DFT results

Q: What does SevenNet-l3i5 (machine-learned potential) give for O4 Si1 Zr1 [I4̄m2] (-3.6% biaxial strain in (001), no Poisson relaxation)?
A: The elastic strain energy is 44.74 meV/atom and the mean in-plane stress σ∥ (positive = tensile) is -18.31 GPa.

Q: What does DFT (PBE) give for ordered Zn₀.₂₅Cd₀.₇₅O [P4̄3m] (+1% biaxial strain parallel to (001))?
A: The elastic strain energy is 0.462 meV/atom and the mean in-plane stress σ∥ (positive = tensile) is 0.512 GPa.

Task: estimate the PET-OMat-S (machine-learned potential) result for Co2 Ni1 [Cm] (+3% [001] uniaxial strain, lateral dimensions fixed).
Answer: elastic strain energy 8.562 meV/atom and σ (uniaxial, tension positive) 8.289 GPa

Q: What does r2SCAN meta-GGA give for NaTaN2 [R-3m] (+4.5% biaxial strain in the (0001) plane)?
A: The elastic strain energy is 70.75 meV/atom and the mean in-plane stress σ∥ (positive = tensile) is 19.66 GPa.